Relaxed structures from a DFT study of interstitial H in amorphous In-Y oxide (In:Y = 5:1)

They can include metastable forms and reference structures, such as a clean host or a free molecule. Learned potentials proposed many of the starting structures, and made any amorphous part.

A periodic cell (HIn50O90Y10, charge +1), relaxed in r2SCAN:
151
Lattice="12.6513 0 0 0 12.6513 0 0 0 12.6513" pbc="T T T"
In 7.217 10.319 0.012
O 11.581 10.358 0.018
In 10.964 5.795 0.057
O 1.176 12.104 0.144
O 8.149 12.166 0.092
O 10.074 3.804 0.164
O 3.084 9.68 0.178
O 6.53 8.077 0.257
O 8.978 9.196 0.251
In 10.29 12.115 0.267
O 3.603 4.413 0.416
O 6.075 3.061 0.781
O 5.425 10.726 0.916
In 7.07 1.145 0.952
In 2.106 5.887 0.97
In 4.554 8.389 0.973
Y 1.008 9.827 1.027
O 0.004 5.244 1.226
In 8.278 7.248 1.171
O 11.532 1.024 1.272
O 7.516 5.285 1.396
O 3.234 0.949 1.49
In 11.989 3.174 1.451
O 1.242 7.718 1.463
O 10.61 7.214 1.637
In 10.463 9.374 1.686
O 3.968 6.586 1.875
In 1.059 0.419 2.064
O 9.976 11.34 2.19
Y 5.315 4.655 2.26
O 8.553 1.651 2.521
In 8.667 3.887 2.453
O 1.917 11.172 2.535
O 6.08 0.419 2.845
In 12.517 6.924 2.798
O 0.818 2.508 2.937
O 10.649 3.679 2.919
O 12.138 9.305 2.914
In 5.678 10.931 2.95
O 8.337 8.202 3.034
O 4.934 8.887 3.044
In 10.374 0.579 3.107
O 4.023 3.158 3.345
In 4.09 1.024 3.406
O 1.782 5.802 3.382
O 6.867 3.579 3.666
O 12.396 12.602 3.728
In 2.168 3.877 3.839
O 5.61 6.034 4.102
O 8.978 5.308 4.244
Y 3.414 7.22 4.243
In 6.481 8.006 4.168
O 4.252 11.51 4.335
In 11.63 10.642 4.446
Y 7.256 1.6 4.503
O 11.528 6.605 4.555
In 9.603 7.382 4.556
In 2.177 11.049 4.569
O 2.375 0.699 4.709
O 6.795 10.206 4.661
O 9.977 11.893 4.846
O 10.597 1.763 4.869
O 2.168 8.904 4.909
Y 0.276 1.766 5.039
In 10.278 3.83 4.99
In 7.124 5.013 5.286
O 10.237 9.26 5.455
O 7.748 7.215 5.609
O 5.367 1.29 5.718
In 8.55 10.654 5.69
O 2.027 3.208 5.83
O 4.95 8.197 5.849
O 8.374 3.15 5.947
O 12.146 3.85 5.869
In 4.926 10.237 5.868
O 0.483 10.932 5.923
O 7.966 0.133 6.221
In 3.39 1.662 6.343
O 3.04 6.213 6.27
In 10.078 0.67 6.561
Y 11.822 6.005 6.641
In 1.497 9.121 6.944
O 3.081 10.542 6.885
O 12.284 1.263 7.122
O 9.944 7.021 7.429
O 12.587 7.863 7.398
In 6.424 0.663 7.529
In 2.479 4.622 7.527
O 7.028 5.177 7.487
O 8.377 9.577 7.53
O 5.659 11.224 7.547
In 7.771 7.349 7.641
O 4.053 3.111 7.725
In 4.189 7.34 7.678
O 10.682 11.64 7.699
Y 10.77 9.198 7.813
In 0.302 12.076 7.791
O 2.386 0.508 7.905
O 10.53 4.451 7.901
In 8.633 3.44 8.041
In 12.234 3.151 8.105
O 0.569 5.341 8.246
O 9.689 1.611 8.46
In 3.727 11.624 8.523
O 5.917 8.203 8.632
O 0.196 10.12 8.558
O 6.856 2.458 8.702
O 2.551 8.207 8.747
In 5.602 4.188 8.793
O 4.003 5.593 8.899
In 6.949 10.26 8.851
O 4.92 0.638 9.107
O 1.626 3.233 9.112
O 7.551 12.291 9.346
In 3.247 1.969 9.463
In 10.045 5.933 9.459
In 9.663 12.349 9.453
Y 0.539 7.177 9.634
O 8.281 7.224 9.66
O 11.068 7.957 9.818
O 8.933 4.199 10.073
O 10.124 10.373 10.054
O 0.557 12.202 10.051
O 11.945 2.639 10.163
H 1.479 11.888 10.172
O 3.346 10.982 10.407
In 6.504 1.178 10.487
O 4.58 3.248 10.597
In 12.183 10.247 10.611
In 6.339 7.533 10.713
O 7.24 9.542 10.735
In 0.692 4.134 10.843
O 6.14 5.427 10.775
O 11.778 5.595 10.766
In 2.934 8.975 10.763
In 9.352 8.575 10.929
In 10.033 2.567 11.009
In 3.967 5.358 11.095
O 10.694 0.486 11.158
O 0.904 8.816 11.21
O 2.706 1.195 11.329
O 1.889 5.821 11.276
O 4.3 7.527 11.406
In 0.476 1.044 11.557
O 7.989 2.135 11.642
Y 7.648 4.369 11.967
O 9.109 6.503 11.983
O 5.413 0.644 12.195
O 0.684 2.863 12.513
Y 3.537 11.929 12.525
In 4.073 2.392 12.636

A periodic cell (HIn50O90Y10, charge +1), relaxed in HSE06:
151
Lattice="12.6513 0 0 0 12.6513 0 0 0 12.6513" pbc="T T T"
In 7.225 10.324 0.011
O 11.601 10.378 -0.001
O 10.116 3.807 0.139
In 10.973 5.796 0.052
O 8.144 12.172 0.12
O 8.981 9.195 0.239
O 3.102 9.684 0.187
O 1.191 12.121 0.154
O 6.531 8.077 0.253
In 10.29 12.134 0.26
O 3.598 4.417 0.408
O 6.062 3.049 0.807
O 5.455 10.741 0.937
In 7.056 1.144 0.968
In 2.105 5.893 0.971
In 4.565 8.385 0.98
Y 1.029 9.83 1.027
O 0.001 5.238 1.232
In 8.278 7.247 1.163
O 11.507 1.026 1.292
O 7.532 5.27 1.395
O 3.229 0.954 1.468
In 11.967 3.171 1.452
O 1.224 7.717 1.452
O 10.63 7.236 1.613
In 10.501 9.387 1.637
O 3.963 6.588 1.867
In 1.038 0.411 2.068
O 9.991 11.336 2.165
Y 5.309 4.655 2.267
In 8.632 3.883 2.493
O 1.901 11.175 2.542
O 8.523 1.644 2.552
In 12.511 6.925 2.791
O 6.041 0.422 2.868
O 0.808 2.508 2.934
O 10.612 3.664 2.912
O 12.136 9.326 2.904
O 8.312 8.145 3.038
O 4.945 8.878 3.042
In 5.656 10.926 2.971
In 10.357 0.565 3.11
O 4.003 3.169 3.334
In 4.061 1.044 3.373
O 1.789 5.803 3.388
O 6.85 3.589 3.693
O 12.389 12.603 3.728
In 2.153 3.877 3.833
O 5.613 6.035 4.11
In 6.476 8.001 4.182
O 8.985 5.296 4.282
Y 3.419 7.214 4.268
In 11.627 10.64 4.443
O 4.241 11.481 4.362
Y 7.218 1.605 4.523
O 11.524 6.628 4.549
In 9.596 7.379 4.549
In 2.179 11.032 4.563
O 2.393 0.709 4.696
O 6.788 10.2 4.668
O 9.968 11.873 4.837
O 10.612 1.741 4.868
O 2.187 8.902 4.935
Y 0.275 1.759 5.033
In 10.271 3.798 4.988
In 7.127 5.022 5.297
O 10.229 9.257 5.452
O 7.752 7.219 5.622
In 8.544 10.643 5.684
O 5.367 1.296 5.763
O 2.027 3.21 5.818
O 8.381 3.132 5.949
O 12.128 3.852 5.865
O 4.948 8.201 5.862
In 4.918 10.232 5.895
O 0.493 10.935 5.906
O 7.955 0.123 6.212
In 3.388 1.669 6.339
O 3.063 6.208 6.282
In 10.064 0.656 6.544
Y 11.815 6.007 6.635
O 3.088 10.529 6.931
In 1.498 9.126 6.955
O 12.303 1.266 7.114
O 12.588 7.866 7.397
In 6.432 0.656 7.541
In 2.482 4.626 7.523
O 7.028 5.167 7.482
O 9.954 7.023 7.455
O 8.381 9.58 7.529
In 7.782 7.343 7.65
O 5.661 11.214 7.57
O 4.042 3.12 7.722
In 4.192 7.34 7.69
O 10.685 11.649 7.692
Y 10.771 9.192 7.809
In 0.294 12.079 7.777
O 2.406 0.514 7.904
O 10.531 4.453 7.902
In 8.641 3.428 8.039
In 12.235 3.154 8.091
O 0.574 5.346 8.218
O 9.677 1.594 8.42
O 0.188 10.137 8.54
In 3.735 11.64 8.538
O 5.935 8.183 8.631
O 6.859 2.461 8.705
In 5.601 4.182 8.786
O 2.554 8.198 8.753
O 4.021 5.591 8.897
In 6.965 10.257 8.854
O 4.931 0.649 9.114
O 1.625 3.243 9.113
O 7.561 12.29 9.352
In 9.671 12.354 9.441
In 3.253 1.985 9.454
In 10.053 5.929 9.457
Y 0.544 7.17 9.624
O 8.293 7.225 9.667
O 11.081 7.974 9.83
O 10.123 10.378 10.049
O 11.934 2.647 10.135
O 8.945 4.198 10.068
O 0.547 12.194 10.057
H 1.462 11.873 10.167
O 3.364 10.977 10.411
In 6.523 1.178 10.489
O 4.569 3.265 10.59
In 12.174 10.224 10.592
In 6.339 7.53 10.714
O 7.231 9.544 10.736
In 0.678 4.13 10.834
O 6.143 5.432 10.793
O 11.781 5.607 10.758
In 2.941 8.98 10.765
In 9.352 8.577 10.92
In 10.045 2.578 11.017
In 3.967 5.363 11.09
O 10.656 0.5 11.15
O 0.917 8.822 11.182
O 2.719 1.206 11.316
O 1.887 5.8 11.272
O 4.301 7.533 11.394
In 0.522 1.042 11.547
O 7.985 2.154 11.643
Y 7.666 4.378 11.961
O 9.116 6.498 11.996
O 5.418 0.657 12.187
O 0.636 2.855 12.492
Y 3.55 11.94 12.517
In 4.087 2.404 12.626

A periodic cell (HIn50O90Y10, charge -1), relaxed in r2SCAN:
151
Lattice="12.6513 0 0 0 12.6513 0 0 0 12.6513" pbc="T T T"
O 11.599 10.343 0
O 1.19 12.085 0.032
O 3.127 9.736 0.078
In 10.972 5.77 0.176
In 10.241 12.046 0.215
O 8.076 12.105 0.157
O 10.006 3.801 0.255
O 6.541 8.07 0.279
O 9.015 9.173 0.282
O 3.599 4.419 0.446
O 6.035 3.077 0.812
Y 1.02 9.796 0.904
In 7.048 1.137 0.972
In 2.082 5.889 0.953
In 4.551 8.401 0.952
O 5.436 10.72 0.956
O 11.517 1.014 1.225
In 8.305 7.261 1.219
O 0.031 5.196 1.287
In 12.033 3.136 1.415
O 7.498 5.306 1.419
O 1.182 7.709 1.438
O 3.223 0.931 1.47
O 10.64 7.204 1.693
In 10.498 9.362 1.713
O 3.931 6.616 1.867
In 1.006 0.386 1.968
O 10.002 11.336 2.153
Y 5.299 4.673 2.274
In 8.697 3.908 2.449
O 1.924 11.165 2.423
O 8.546 1.68 2.507
O 6.074 0.421 2.858
O 0.834 2.483 2.907
O 10.7 3.721 2.898
In 12.524 6.938 2.879
O 4.955 8.878 3.036
O 12.152 9.302 2.962
In 5.734 10.917 2.987
In 10.357 0.578 3.054
O 8.371 8.152 3.114
O 4.019 3.139 3.33
In 4.076 1.001 3.399
O 1.79 5.809 3.403
O 6.868 3.6 3.66
O 12.396 12.585 3.676
In 2.171 3.871 3.806
O 5.569 6.037 4.106
O 8.981 5.316 4.238
In 6.491 8.029 4.195
Y 3.435 7.211 4.258
O 4.214 11.489 4.291
Y 7.251 1.621 4.501
In 11.57 10.672 4.465
In 2.126 11.032 4.469
O 11.554 6.51 4.63
O 2.364 0.685 4.692
O 6.796 10.22 4.724
O 10.63 1.789 4.788
In 9.615 7.365 4.785
O 9.877 11.92 4.753
O 2.191 8.92 4.891
Y 0.279 1.733 5.014
In 10.312 3.867 4.96
In 7.12 5.012 5.285
O 10.205 9.33 5.471
O 7.64 7.141 5.644
O 5.349 1.325 5.686
O 1.999 3.201 5.791
O 8.414 3.167 5.933
O 4.902 8.214 5.86
In 4.855 10.262 5.889
In 8.532 10.717 5.887
O 0.499 10.962 5.873
O 12.061 3.758 6.067
O 7.931 0.218 6.203
In 3.384 1.661 6.317
O 3.017 6.165 6.27
In 10.074 0.658 6.454
Y 11.831 5.976 6.778
In 1.492 9.147 6.929
O 12.266 1.091 7.031
O 3.06 10.556 6.989
O 9.919 7.102 7.101
O 12.605 7.877 7.397
In 6.384 0.652 7.531
In 2.394 4.588 7.548
O 7.025 5.101 7.507
O 5.647 11.289 7.482
O 10.26 11.494 7.498
O 8.206 9.531 7.637
O 4.019 3.114 7.715
In 4.167 7.293 7.678
In 7.785 7.353 7.67
Y 10.748 9.196 7.813
In 0.577 12.102 7.833
O 2.482 0.505 7.892
In 8.604 3.466 8.042
O 10.486 4.558 8.058
In 11.921 2.881 8.157
O 9.851 1.691 8.318
O 0.632 5.421 8.416
O 0.165 10.166 8.473
O 5.913 8.034 8.649
O 6.859 2.429 8.724
O 2.559 8.204 8.745
In 3.747 11.537 8.731
In 5.581 4.169 8.81
O 3.959 5.551 8.907
In 6.673 10.221 8.983
O 1.494 3.086 9.058
O 4.914 0.642 9.152
O 7.557 12.268 9.335
In 3.243 1.972 9.428
In 9.684 12.285 9.359
In 10.021 5.835 9.713
O 8.33 7.124 9.659
Y 0.566 7.262 9.687
O 11.022 7.818 9.707
O 0.035 12.451 9.872
O 10.284 10.341 10.027
H 2.429 11.113 10.035
O 11.811 2.703 10.239
O 8.857 4.097 10.154
O 4.822 10.382 10.179
In 6.534 1.076 10.504
O 4.498 3.285 10.599
In 3.127 9.113 10.639
In 12.363 10.501 10.574
In 0.658 4.159 10.735
In 6.369 7.51 10.725
O 7.456 9.429 10.735
O 6.12 5.408 10.793
O 11.793 5.625 10.914
In 9.444 8.59 10.915
O 10.33 0.487 11.149
In 3.941 5.389 11.1
In 9.948 2.532 11.154
O 1.009 8.965 11.157
O 2.795 1.126 11.289
O 1.87 5.813 11.309
In 0.621 1.039 11.38
O 4.306 7.515 11.433
O 7.884 2.121 11.735
Y 7.566 4.344 12.021
O 9.146 6.485 12.014
O 5.398 0.656 12.226
O 0.725 2.832 12.432
In 4.07 2.414 12.622
In 7.191 10.251 12.624
Y 3.586 11.945 12.573

A periodic cell (HIn50O90Y10, charge -1), relaxed in HSE06:
151
Lattice="12.6513 0 0 0 12.6513 0 0 0 12.6513" pbc="T T T"
O 3.152 9.74 0.082
O 1.232 12.098 0.068
O 10.067 3.787 0.226
In 10.986 5.764 0.169
O 8.091 12.102 0.186
In 10.255 12.075 0.212
O 6.554 8.074 0.28
O 9.034 9.159 0.261
O 3.597 4.412 0.435
O 6.037 3.068 0.834
In 2.08 5.891 0.948
Y 1.051 9.8 0.897
In 7.053 1.132 0.979
In 4.567 8.388 0.953
O 5.471 10.73 0.97
O 11.499 1.007 1.246
In 8.319 7.256 1.21
O 0.034 5.182 1.289
In 12.004 3.127 1.417
O 7.521 5.291 1.418
O 1.169 7.708 1.423
O 3.236 0.931 1.472
O 10.661 7.22 1.66
In 10.547 9.376 1.654
O 3.925 6.611 1.852
In 1 0.375 1.991
O 10.023 11.328 2.133
Y 5.291 4.67 2.281
O 1.909 11.155 2.441
O 8.526 1.675 2.533
In 8.665 3.908 2.49
O 6.05 0.421 2.875
O 0.817 2.48 2.91
O 10.662 3.71 2.897
In 12.522 6.945 2.869
O 4.962 8.87 3.028
O 12.147 9.312 2.954
In 5.715 10.912 3.002
In 10.343 0.561 3.061
O 8.348 8.091 3.118
O 3.999 3.15 3.326
In 4.065 1.017 3.391
O 1.794 5.808 3.412
O 6.851 3.611 3.681
O 12.391 12.586 3.679
In 2.152 3.868 3.805
O 5.564 6.037 4.107
In 6.483 8.021 4.196
O 8.986 5.304 4.281
Y 3.434 7.198 4.287
O 4.206 11.467 4.31
Y 7.218 1.626 4.515
In 11.572 10.666 4.462
In 2.132 11.009 4.472
O 11.553 6.548 4.621
O 2.379 0.696 4.685
O 6.791 10.211 4.72
O 10.644 1.768 4.791
In 9.605 7.369 4.789
O 9.879 11.907 4.751
O 2.199 8.909 4.918
Y 0.279 1.714 5.014
In 10.293 3.831 4.964
In 7.116 5.023 5.294
O 10.196 9.341 5.467
O 5.34 1.333 5.713
O 7.627 7.141 5.654
O 1.985 3.202 5.785
O 8.408 3.146 5.929
O 4.896 8.216 5.869
In 4.85 10.254 5.903
In 8.525 10.712 5.877
O 0.507 10.969 5.857
O 12.027 3.765 6.076
O 7.917 0.21 6.188
In 3.375 1.675 6.318
O 3.044 6.151 6.287
In 10.059 0.647 6.444
Y 11.814 5.997 6.767
In 1.486 9.163 6.94
O 12.267 1.095 7.035
O 3.064 10.551 7.01
O 9.918 7.136 7.08
O 12.601 7.892 7.405
In 6.383 0.643 7.531
O 7.019 5.082 7.499
O 5.65 11.286 7.482
O 10.231 11.502 7.503
In 2.393 4.591 7.559
O 8.192 9.539 7.634
O 4.011 3.122 7.712
In 4.166 7.293 7.689
In 7.797 7.366 7.67
Y 10.746 9.202 7.803
In 0.588 12.131 7.848
O 2.487 0.518 7.893
In 8.589 3.469 8.033
O 10.448 4.593 8.043
In 11.865 2.896 8.125
O 9.837 1.699 8.283
O 0.625 5.432 8.379
O 0.152 10.202 8.45
O 5.924 8.015 8.649
O 6.853 2.427 8.714
O 2.559 8.199 8.747
In 3.75 11.545 8.732
In 5.576 4.164 8.799
O 3.975 5.551 8.916
In 6.664 10.215 8.983
O 1.537 3.119 9.094
O 4.916 0.643 9.15
O 7.545 12.272 9.344
In 3.261 1.985 9.432
In 9.657 12.276 9.355
In 10.021 5.827 9.728
O 8.337 7.122 9.655
Y 0.562 7.247 9.675
O 11.019 7.817 9.702
O 0.073 12.447 9.905
O 10.286 10.34 10.022
H 2.442 11.14 10.046
O 4.812 10.357 10.144
O 11.787 2.743 10.178
O 8.857 4.093 10.151
In 6.536 1.096 10.498
O 4.529 3.284 10.596
In 3.133 9.107 10.638
In 12.36 10.492 10.553
In 0.644 4.145 10.735
In 6.366 7.507 10.724
O 7.447 9.43 10.738
O 6.126 5.416 10.82
O 11.803 5.636 10.908
In 9.434 8.59 10.891
O 10.297 0.49 11.128
In 9.96 2.537 11.14
In 3.947 5.385 11.101
O 1.019 8.973 11.129
O 2.832 1.14 11.301
O 1.874 5.787 11.31
In 0.689 1.015 11.397
O 4.31 7.514 11.43
O 7.883 2.129 11.737
Y 7.579 4.344 12.019
O 9.154 6.465 12.017
O 5.418 0.66 12.223
O 0.662 2.807 12.408
In 4.102 2.419 12.623
In 7.216 10.249 12.634
O 11.632 10.378 12.638
Y 3.613 11.956 12.594

A periodic cell (HIn50O90Y10, charge +1), relaxed in r2SCAN:
151
Lattice="12.6513 0 0 0 12.6513 0 0 0 12.6513" pbc="T T T"
In 7.185 10.276 0.005
O 11.575 10.377 0.031
O 8.06 12.155 0.038
In 4.186 2.465 0.103
In 10.97 5.799 0.059
O 1.179 12.096 0.099
O 10.057 3.814 0.167
O 3.086 9.65 0.191
In 10.18 12.043 0.24
O 6.538 8.072 0.273
O 8.993 9.219 0.263
O 3.641 4.462 0.482
O 6.131 3.096 0.837
In 7.084 1.152 0.962
In 2.117 5.907 0.991
In 4.566 8.39 1.001
Y 1.004 9.839 1.013
O 5.429 10.731 0.955
O 11.546 1.008 1.171
O 0.025 5.209 1.196
In 8.305 7.27 1.197
O 3.249 0.991 1.394
In 12.028 3.16 1.418
O 7.526 5.317 1.422
O 1.212 7.722 1.454
O 10.641 7.226 1.636
In 10.469 9.39 1.721
O 3.96 6.62 1.935
In 1.068 0.427 1.995
O 9.886 11.354 2.172
Y 5.345 4.709 2.303
In 8.691 3.893 2.442
O 8.57 1.65 2.507
O 1.997 11.213 2.481
O 6.072 0.434 2.84
In 12.518 6.921 2.804
O 0.837 2.499 2.912
O 10.678 3.669 2.89
O 12.151 9.35 2.933
In 5.701 10.938 2.99
In 10.39 0.566 3.076
O 8.376 8.22 3.06
O 4.962 8.899 3.066
O 4.03 3.162 3.305
In 4.082 1.033 3.351
O 1.78 5.807 3.385
O 6.895 3.594 3.674
O 12.407 12.598 3.664
In 2.175 3.879 3.827
O 5.632 6.051 4.128
O 9.014 5.316 4.241
In 6.505 8.03 4.198
Y 3.426 7.238 4.267
O 4.262 11.518 4.367
Y 7.275 1.611 4.506
In 11.653 10.654 4.501
In 2.184 11.064 4.526
O 11.549 6.614 4.564
In 9.626 7.394 4.605
O 2.401 0.719 4.659
O 6.812 10.219 4.699
O 10.627 1.759 4.835
O 9.985 11.895 4.826
O 2.193 8.942 4.922
Y 0.298 1.744 5.027
In 10.315 3.83 4.966
In 7.163 5.023 5.29
O 10.256 9.275 5.491
O 7.762 7.214 5.623
O 5.408 1.321 5.725
In 8.57 10.674 5.744
O 2.053 3.199 5.813
O 8.41 3.15 5.938
O 12.169 3.846 5.867
O 4.96 8.201 5.867
In 4.917 10.244 5.907
O 0.536 11.009 5.921
O 7.99 0.156 6.22
In 3.429 1.657 6.311
O 3.046 6.212 6.271
In 10.104 0.682 6.542
Y 11.842 6.005 6.652
In 1.5 9.157 6.967
O 3.125 10.492 7.006
O 12.288 1.265 7.106
O 9.952 7.022 7.404
O 12.604 7.866 7.394
In 6.452 0.674 7.534
In 2.465 4.625 7.521
O 7.049 5.175 7.481
O 5.686 11.256 7.546
O 8.364 9.58 7.573
O 4.062 3.133 7.715
In 4.181 7.343 7.69
In 7.788 7.364 7.657
O 10.655 11.619 7.652
Y 10.791 9.202 7.844
O 2.448 0.492 7.864
O 10.539 4.452 7.908
In 0.339 12.117 7.875
In 8.636 3.447 8.031
In 12.213 3.13 8.119
O 0.581 5.35 8.261
O 9.692 1.612 8.449
O 0.222 10.117 8.533
O 5.917 8.172 8.65
In 3.763 11.623 8.619
O 6.858 2.485 8.738
In 5.618 4.211 8.783
O 2.546 8.163 8.781
O 4 5.575 8.906
In 6.893 10.251 8.885
O 4.955 0.679 9.094
O 1.586 3.203 9.104
In 3.244 1.982 9.389
O 7.57 12.28 9.355
In 9.688 12.323 9.416
In 10.062 5.933 9.456
Y 0.543 7.188 9.656
O 8.29 7.202 9.676
O 11.057 7.907 9.804
O 0.353 12.3 10.011
O 8.906 4.227 10.067
O 10.202 10.375 10.069
O 11.871 2.667 10.191
O 3.966 10.75 10.445
H 1.978 0.099 10.517
In 6.523 1.125 10.5
In 12.299 10.392 10.611
O 4.373 3.203 10.71
O 6.117 5.359 10.75
In 6.352 7.498 10.717
O 7.292 9.503 10.737
O 11.789 5.579 10.783
In 2.997 8.946 10.76
O 2.669 0.672 10.927
In 0.688 4.095 10.864
In 9.387 8.59 10.932
In 9.955 2.598 10.994
In 3.938 5.343 11.103
O 10.539 0.521 11.194
O 0.945 8.877 11.198
O 1.874 5.795 11.307
O 4.324 7.472 11.447
In 0.103 0.958 11.589
O 7.939 2.165 11.66
Y 7.66 4.406 11.987
O 9.105 6.512 12.008
O 5.374 0.698 12.209
O 0.763 2.729 12.47
Y 3.588 11.856 12.521

A periodic cell (HIn50O90Y10, charge +1), relaxed in HSE06:
151
Lattice="12.6513 0 0 0 12.6513 0 0 0 12.6513" pbc="T T T"
In 10.985 5.801 0.048
In 7.2 10.281 0.012
O 11.591 10.393 0.013
In 4.215 2.485 0.096
O 10.116 3.812 0.131
O 1.169 12.118 0.105
O 8.078 12.158 0.082
O 3.101 9.657 0.201
O 6.54 8.074 0.27
O 8.997 9.207 0.25
In 10.203 12.074 0.255
O 3.649 4.473 0.477
O 6.134 3.084 0.866
In 7.076 1.144 0.981
In 2.116 5.911 0.992
In 4.575 8.387 1.005
Y 1.022 9.842 1.009
O 5.456 10.751 0.968
O 11.506 1.008 1.222
O 0.02 5.206 1.21
In 8.306 7.266 1.188
O 3.243 1.015 1.354
In 11.986 3.16 1.418
O 7.541 5.3 1.421
O 1.197 7.721 1.44
O 10.659 7.244 1.61
In 10.51 9.397 1.667
O 3.953 6.626 1.931
In 1.024 0.426 1.991
O 9.918 11.34 2.166
Y 5.335 4.716 2.31
In 8.639 3.889 2.497
O 1.984 11.231 2.476
O 8.532 1.637 2.55
In 12.515 6.921 2.793
O 6.019 0.441 2.864
O 0.816 2.501 2.909
O 10.623 3.652 2.887
O 12.156 9.37 2.919
In 5.664 10.937 3.009
In 10.37 0.553 3.096
O 8.347 8.161 3.062
O 4.969 8.894 3.06
In 4.041 1.07 3.299
O 4.001 3.186 3.291
O 1.782 5.812 3.393
O 6.865 3.604 3.711
O 12.404 12.597 3.675
In 2.147 3.881 3.824
O 5.635 6.056 4.13
In 6.497 8.03 4.207
O 9.014 5.301 4.286
Y 3.431 7.234 4.288
O 4.244 11.48 4.403
Y 7.231 1.613 4.535
In 11.648 10.649 4.493
In 2.18 11.047 4.506
O 2.424 0.735 4.639
O 11.54 6.639 4.553
In 9.613 7.392 4.596
O 6.804 10.217 4.699
O 10.644 1.738 4.846
O 9.982 11.878 4.832
O 2.206 8.94 4.939
Y 0.299 1.734 5.022
In 10.305 3.796 4.97
In 7.159 5.036 5.306
O 10.247 9.273 5.483
O 7.761 7.223 5.635
In 8.562 10.663 5.73
O 5.411 1.325 5.781
O 2.055 3.201 5.805
O 8.415 3.127 5.944
O 12.156 3.852 5.852
O 4.958 8.203 5.876
In 4.909 10.235 5.935
O 0.547 11.006 5.9
O 7.981 0.143 6.219
In 3.43 1.664 6.306
O 3.072 6.21 6.284
In 10.092 0.67 6.54
Y 11.834 6.008 6.637
In 1.498 9.158 6.97
O 12.307 1.272 7.101
O 3.14 10.455 7.063
O 9.958 7.021 7.421
O 12.606 7.861 7.389
In 2.478 4.629 7.518
O 7.053 5.166 7.476
In 6.461 0.665 7.553
O 8.373 9.582 7.566
O 5.695 11.243 7.571
O 4.059 3.139 7.718
In 4.184 7.347 7.703
In 7.799 7.362 7.664
O 10.666 11.632 7.659
Y 10.793 9.194 7.836
O 2.473 0.496 7.858
O 10.542 4.45 7.9
In 0.327 12.116 7.861
In 8.647 3.434 8.031
In 12.233 3.147 8.095
O 0.586 5.347 8.223
O 9.676 1.592 8.43
O 0.208 10.12 8.505
O 5.935 8.16 8.648
In 3.775 11.634 8.624
O 6.862 2.491 8.743
In 5.624 4.21 8.776
O 2.546 8.145 8.793
O 4.023 5.574 8.907
In 6.928 10.252 8.885
O 4.969 0.681 9.112
O 1.598 3.219 9.107
In 3.253 1.992 9.383
In 10.073 5.931 9.446
O 7.589 12.28 9.37
In 9.706 12.327 9.42
Y 0.546 7.18 9.64
O 8.298 7.205 9.683
O 11.061 7.909 9.807
O 0.347 12.276 9.993
O 11.874 2.67 10.146
O 8.926 4.227 10.059
O 10.202 10.371 10.06
H 1.998 0.087 10.486
In 6.546 1.135 10.504
O 3.894 10.777 10.456
In 12.295 10.376 10.589
O 4.362 3.209 10.713
In 6.352 7.497 10.715
O 7.281 9.509 10.741
O 6.127 5.36 10.764
O 11.799 5.586 10.771
In 2.996 8.948 10.763
O 2.634 0.697 10.918
In 0.679 4.088 10.857
In 9.387 8.59 10.922
In 9.98 2.609 10.992
In 3.943 5.347 11.1
O 10.555 0.531 11.197
O 0.949 8.877 11.173
O 1.877 5.77 11.308
O 4.326 7.479 11.433
In 0.136 0.954 11.543
O 7.954 2.178 11.66
Y 7.689 4.414 11.98
O 9.111 6.497 12.021
O 5.39 0.708 12.202
O 0.688 2.725 12.454
Y 3.592 11.871 12.512
